HSE06 ΔSCF on r2SCAN+rVV10 geometries predicts that a surface Hf atom (bonded to 4 F and 4 O; 2.2 Å below the adsorbate-free surface's top heavy atom) beside intact adsorbed hexafluoroacetylacetone (enol) on HfO2(-111) (monoclinic, fluorinated, F coverage 18.3 nm⁻²) (adsorbed at a surface density of 0.76 × 10¹⁴ per cm²) (remark: its lab check passed, but had no case like this; the surface is metastable, as it has a lower form; a bond of the surface opens; less sure for a transition metal in a compound) has a Hf 4f7/2 relative binding energy (substrate line set to zero) of 1.13 eV.